Simulation summary

1. fluorinated (-111)-oriented slab of monoclinic HfO2 with 18.3 × 10¹⁴ fluorine atoms per cm², reaction Hf* + 4 F* + Htfac(g) → Hf vacancy + HfF3(tfac)(g) + HF(g) (tfac = trifluoroacetylacetonate) at a top Hf atom (originally bonded to 6 F; already out on the surface, 6.3 Å from its lattice site), rebuilt surface geometry, in-plane cell area 1.31 nm²: r2SCAN+rVV10 (remark: this method missed its lab check on which materials etch; the surface has many rebuilt forms, and lower ones may exist; the surface is metastable, as it has a lower form) net reaction energy per atom removed 2.41 eV
2. sixfold-coordinated site on the α-AlF3 (01-12) surface, reaction Al* + 3 F* + 2 Al(CH3)3(g) → Al vacancy + 3 AlF(CH3)2(g) at a top Al atom (originally bonded to 6 F), lateral cell area of 1.92 nm²: r2SCAN+rVV10 (remark: this method missed its lab check on which materials etch) net reaction energy per atom removed 5.22 eV